Simulation summary

1. Mo10Zr10BC14 (P1): LDA mean density of states in a window of roughly ±0.4 eV centred on E_F 0.455 states/eV per atom
2. Mo3TiSTe7 (Pm): HSE mean density of states in a window of roughly ±0.4 eV centred on E_F 0.338 states/eV per atom
3. Ti2NbRuAl4 (Pmmm), Ta substituting for Nb, 1 in 4: r²SCAN unit-cell edge length a 3.943 Å, unit-cell parameter b 3.973 Å, c-axis lattice parameter 7.901 Å, doped-site bond distance d_avg, averaged over the 12 nearest neighbours 2.851 Å, change in average atomic volume -0.084 %
4. Zn7CdS6Se2 (P3m1): r²SCANh theoretical largest E_g near the Fermi energy 2.556 eV, theoretical energy of the lowest unoccupied state relative to the highest occupied state 2.556 eV
5. GaAgScLa (F-43m): HSE mean density of states in a window of roughly ±0.4 eV centred on E_F 0.594 states/eV per atom
6. Mg8Ca (I4/mmm), Li_Mg (next to 1 Ca and 11 Mg), site fraction 1/24: PET-OMAD-S (machine-learned potential) substitutional energy -0.04 eV
7. AlIn3P3As (R3m), V_P (q = 0) (site 5 of 6), 48-atom simulation cell: r²SCAN average outward relaxation of the first-neighbor shell around the defect -0.009 Å, largest host-atom relaxation distance 0.744 Å
8. ZnHg2MgS4 (11-20) (R3m), film 8.0 angstroms in thickness: HSE theoretical E_g 2.49 eV
9. Ni3RuLa2Si4 (P-4m2), V_La (q = 0), 30-atom simulation cell: BEEF-vdW mean density of states in a window of roughly ±0.4 eV centred on E_F 0.501 states/eV per atom
10. ordered CaMg1.5Zn0.5 (10-10) (P6_3/mmc), film 10.6 angstroms in thickness: HSE (remark: doubtful: it includes the strain energy of another functional's geometry) surface energy 0.71 J/m²
11. dizirconium carbide (R-3m): HSE mean density of states in a window of roughly ±0.2 eV centred on E_F 0.452 states/eV per atom, Fermi velocity averaged over the Fermi surface 4.716 10⁵ m/s
12. smirnite (Bi2TeO5), Al_Te, site fraction 1/4: rVV10 total magnetic moment per cell 1 μB, highest spin magnetic moment among all atomic sites 0.224 μB
13. MoZr2Ge6 (C222): r²SCAN volume per atom 17.0 Å3/atom
14. YbPb3 (Pm-3m), (111) surface, 8.3 Å film: r²SCAN+SOC (remark: doubtful: it includes the strain energy of another functional's geometry) surface energy 0.48 J/m²
15. CuPdSc2 (Fm-3m): optB88-vdW mean density of states in a window of roughly ±0.4 eV centred on E_F 0.776 states/eV per atom
16. Sc5Si2Bi (Fmmm), Zn_Si, site fraction 1/8: GGA-PBEsol substitutional energy 1.28 eV
17. IrNb, (101)-oriented slab, approximately 9 Å thick, with V on the outermost Nb sites: MGGAC theoretical E_g 0.00 eV
18. CaGaBSnO6 (R3): HISS (remark: doubtful: the cell and its end members may not have kept one structure) energy of mixing ΔE_mix (reference states: CaB2SnO6 and CaGa2SnO6, both in space group R-3) 132.7 meV per atom
19. AsSeCl (P6_3mc), freestanding sheet, 2-layer-thick film: r²SCAN+D4 theoretical smallest direct gap 1.039 eV
20. Cu3Au-type SnPt3, Sb_Sn, site fraction 1/8: PET-OMat-S (machine-learned potential) substitutional energy 0.92 eV
21. Zr2HfSe3Te3, freestanding sheet: GGA-PBEsol mean density of states in a window of roughly ±0.4 eV centred on E_F 0.228 states/eV per atom
22. GaP (R-3m), (0001) surface, 12.7 Å film: GGA-PBEsol surface energy 1.57 J/m² [observed: GaP (F-43m): surface energy = 1.5 J/m² (single crystal, (110) face, indentation bend fracture)]
23. potassium μ-oxo-bis(pentachlororuthenate(IV)) (I4/mmm), Se_Cl (1-fold site), site fraction 1/20: GGA-PBEsol (remark: doubtful: it relaxed to a cell whose proportions differ from the given one's by over 8%) theoretical energy of the lowest unoccupied state relative to the highest occupied state 0.000 eV
24. Al7Ag5Sr (Cm), H_i (q = 0), 26-atom simulation cell: GGA-PBEsol mean density of states in a window of roughly ±0.4 eV centred on E_F 0.246 states/eV per atom
25. PtRhGe (F-43m): PET-OMat-S (machine-learned potential) volume per atom 16.3 Å3/atom
26. ordered Ga0.2Al0.8N (I-4): GGA-PBEsol G_Hill 115.7 GPa, Young's modulus E in the Hill approximation 290.6 GPa, second-order elastic constant C11 321.9 GPa, second-order elastic constant C12 116.4 GPa, second-order elastic constant C13 155.3 GPa
27. La3N2S (P-3m1), C_i (q = 0), 24-atom simulation cell: LDA mean density of states in a window of roughly ±0.4 eV centred on E_F 0.192 states/eV per atom
28. Ti2MgC (R-3m): r²SCAN+D3(BJ) mean density of states in a window of roughly ±0.4 eV centred on E_F 0.524 states/eV per atom
29. AgAuScY (F-43m), O_i (q = 0), 32-atom simulation cell: r²SCAN largest host-atom relaxation distance 0.575 Å
30. TiZrAs2Te2 (Imm2), Zr_Ti (q = 0), 30-atom host supercell, chemical potentials taken from the elemental phases: HSE (remark: doubtful: it includes the strain energy of another functional's geometry) E_form -0.80 eV
31. WAlLaO6 (P312): HSE theoretical smallest direct gap 4.655 eV
32. CdPb2I6 (P-31m): HSE06+D3 unit-cell edge length a 7.828 Å, c-axis lattice parameter 7.156 Å, calculated density 5.633 g/cm³, average nearest-neighbor distance 3.072 Å, average spacing between neighboring layers 7.156 Å